DFT results

Formula & Space group & Functional & Result & measured \\
\hline
orthorhombic Cd2HgSSe2 & Cmc2_1, no. 36 & r2SCAN+rVV10 & ρ_calc 6.21 g cm⁻³; energy relative to the most stable decomposition products 29 meV/atom; cohesive energy (E_coh) 2.53 eV atom⁻¹ & - \\
Zn3Al2Se6 & R3 & DFT (r2SCAN) & ρ_calc 4.56 g cm⁻³; energy relative to the most stable decomposition products 21 meV/atom; cohesive energy (E_coh) 3.35 eV atom⁻¹ & - \\
orthorhombic Fe2Hf3Si3 & Cmcm, no. 63 & DFT (r2SCAN) & ρ_calc 9.86 g cm⁻³; energy relative to the most stable decomposition products 26 meV/atom; cohesive energy (E_coh) 6.00 eV atom⁻¹; density of states at the Fermi level 0.42 per eV per atom & - \\
tetragonal In3MnRh4 & P4/mmm, no. 123 & DFT (r2SCAN) & ρ_calc 10.62 g cm⁻³; energy relative to the most stable decomposition products 0 meV/atom; cohesive energy (E_coh) 4.56 eV atom⁻¹; density of states at the Fermi level 0.19 per eV per atom & - \\
tetragonal AlCoGa4 & I4/mcm, no. 140 & DFT (PBEsol) & ρ_calc 6.65 g cm⁻³; energy relative to the most stable decomposition products 6 meV/atom; density of states at the Fermi level 0.46 per eV per atom & - \\
orthorhombic GeMn2O4 & Pnma, no. 62 & r2SCAN+U & ρ_calc 4.78 g cm⁻³; energy relative to the most stable decomposition products -23 meV/atom & density 4.79 g/cm³ (α, olivine type, X-ray density) \\
Zn5Te4Se & P3m1 & r2SCAN+rVV10 & ρ_calc 5.64 g cm⁻³; energy relative to the most stable decomposition products 23 meV/atom; cohesive energy (E_coh) 2.68 eV atom⁻¹ & - \\
hexagonal GeMnTm & P-62m, no. 189 & DFT (r2SCAN) & ρ_calc 8.61 g cm⁻³; energy relative to the most stable decomposition products 13 meV/atom; density of states at the Fermi level 0.71 per eV per atom & - \\
K2Ni3F8 & C2/m & r2SCAN+U & ρ_calc 3.50 g cm⁻³; energy relative to the most stable decomposition products 59 meV/atom & - \\
orthorhombic Ga7GeNi2Y2 & Amm2, no. 38 & DFT (r2SCAN) & ρ_calc 7.01 g cm⁻³; energy relative to the most stable decomposition products 26 meV/atom; cohesive energy (E_coh) 3.98 eV atom⁻¹; density of states at the Fermi level 0.25 per eV per atom & - \\
hexagonal Ge2MgNi3 & P6_3/mmc, no. 194 & DFT (r2SCAN) & ρ_calc 7.32 g cm⁻³; energy relative to the most stable decomposition products 38 meV/atom; cohesive energy (E_coh) 4.20 eV atom⁻¹; density of states at the Fermi level 0.44 per eV per atom & - \\
SrGeSe2 & Cc & r2SCAN+rVV10 & ρ_calc 4.61 g cm⁻³; energy relative to the most stable decomposition products 58 meV/atom; cohesive energy (E_coh) 4.13 eV atom⁻¹ & - \\